According to hybrid DFT (HSE06), a germanium monovacancy near the interface of GeO2 with the (001) face of germanium (2.1 Å into the Ge from interface 1, at a site bonded to 4 Ge, Fermi level at the VBM of Ge, against Ge) (remark: one site in one model; the defect moves or rebonds away from this site; includes a wider rearrangement of the stack; not converged with the cell's size; not checked against measurements) has a formation energy of the defect with charge q = 0 of 1.52 eV, a formation energy of the defect with charge q = -1 of 1.78 eV and a formation energy of the defect with charge q = -2 of 2.23 eV.
According to optB88-vdW//rev-vdW-DF2, Al(C2H5)(acac) adsorbed on Al/Cu-terminated η2-CuAl(001) (axes b < c < a) (acac: acetylacetonate) (remark: the same calculation in rev-vdW-DF2 missed its lab check) has an E_form using solid Al and CH4, H2O and H2 gases as references of 2.19 eV.
According to HSE06 (relaxed in HSE06), self-trapped holes (a peroxide at charge +2) in amorphous Ga-Zn oxide (Ga:Zn = 1:1) (on atoms within a few Å of an O site at the top of the valence band, originally bonded to Ga at 1.99 Å, Zn at 2.00 Å, Zn at 2.04 Å, Ga at 2.05 Å, Fermi level at the conduction band minimum, against the perfect film) (remark: a learned potential made the glass; not checked against measurements, and a related check on crystals missed; one site in one model) has a formation energy at charge +2 of 4.01 eV.
According to HSE06 (relaxed in HSE06), interstitial O in amorphous InGaZnO4 of low density (4.75 g/cm³) (at a site where it rests at charge 0 as a peroxide ion, with O bonded to In at 2.17 Å, In at 2.25 Å, and O bonded to Zn at 2.09 Å, In at 2.16 Å, Fermi level at the conduction band minimum, against ½O2) (remark: a learned potential made the glass; not checked against measurements, and a related check on crystals missed; one site in one model; includes a lasting rearrangement of the glass) has a formation energy at charge -2 of -1.77 eV.
According to optB88-vdW//rev-vdW-DF2, OH adsorbed on Rh(111) precovered with 1.9 (MeCp) per nm² (1.57 nm² cell) (remark: the same calculation in rev-vdW-DF2 missed its lab check on clean surfaces) has a ΔE_form (ref. H2O(g) and H2(g)) of -0.08 eV.
According to RPBE//rev-vdW-DF2, Ni(CH2CHCH2)Cp adsorbed on Al/Ni-terminated NiAl(110) precovered with 5.3 CH3 per nm² (0.94 nm² cell) (remark: the same calculation in rev-vdW-DF2 missed its lab check on clean surfaces) has a formation energy with respect to gas-phase allyl(cyclopentadienyl)nickel of 0.34 eV and a change in E_ads with respect to the pristine surface (positive = less strongly bound) of 0.16 eV.
At the r2SCAN+rVV10//rev-vdW-DF2 level, c-CCHCH(O)CHCH/Ir(100) (remark: the same calculation in rev-vdW-DF2 missed its lab check) shows a formation energy E_f with respect to gaseous H2O, CH4 and H2 of 5.35 eV.
According to HISS, interstitial C near the SiO2/4H-SiC interfaces on both polar faces (model 3) (1.3 Å into the amorphous SiO2 from interface 1, the Si face, (0001), of 4H-SiC against SiO2, bonded to 1 O + 1 Si at charge +2, bonded to 1 O + 2 Si at charge -2, Fermi level at the VBM of 4H-SiC, against graphite) (remark: one site in one model; includes a wider rearrangement of the stack; not checked against measurements) has a formation energy of the defect with charge q = +2 of 2.99 eV, a formation energy of the defect with charge q = +1 of 3.17 eV, a formation energy of the defect with charge q = 0 of 3.76 eV, a formation energy of the defect with charge q = -1 of 6.99 eV and a formation energy of the defect with charge q = -2 of 10.93 eV.
According to DFT (r2SCAN), Mg substituting for Ga near the a-HfO2/a-InGa3Zn2O8 interface (0.5 Å into the amorphous InGa3Zn2O8 from interface 2, at a site bonded to 4 O, Fermi level at the VBM of amorphous InGa3Zn2O8, against hcp Mg and α-Ga) (remark: one site in one model; not checked against measurements) has a formation energy of the defect with charge q = +1 of -0.83 eV, a formation energy of the defect with charge q = 0 of -0.16 eV and a formation energy of the defect with charge q = -1 of 0.08 eV.
According to optB88-vdW//rev-vdW-DF2, SiI2OCH3 adsorbed on Si-terminated NbSi2(10-12) precovered with 11.7 O per nm² (1.53 nm² cell) (remark: the same calculation in rev-vdW-DF2 missed its lab check on clean surfaces; the surface itself rearranges; the layer rearranges into a lower form than its reference; may include a further rebuilding of the surface) has a ΔE_form against gas-phase CH4, H2O, SiH4, HI and H2 of -3.07 eV.
According to optB86b-vdW on r2SCAN geometries, the neutral Ti vacancy (VTi) in TiSi2 (Cmcm, no. 63) (remark: not checked against measurements) has a defect formation energy with the Ti chemical potential set to bulk Ti of 2.79 eV.
At the r2SCAN+rVV10//rev-vdW-DF2 level, AlH(CH3) adsorbed on the mixed aluminum/iridium-terminated (110) face of IrAl already carrying 3.9 aluminum adatoms per square nanometer (1.02 nm² cell) (remark: the same calculation in rev-vdW-DF2 missed its lab check on clean surfaces; an adsorbed state may be short-lived) shows a ΔE_form with Al(s) and CH4(g) as reference states of -0.84 eV.